With SevenNet-l3i5 (machine-learned potential), we obtain for In3GaN3As (Amm2, no. 38) a V/N of 17.7 Å^3/atom. With DFT-PBE, we obtain for RuCo4Cu (C2/m) (+1.2% uniaxial strain along [100]) a V/N of 11.7 Å^3/atom.